HSE run on β-CaB2H8 (space group P42/m, No. 84), Ge at the B position (Ge_B), sublattice concentration 1/8 finished: lattice constant c = 4.444 Å, change in volume per atom = 3.949 %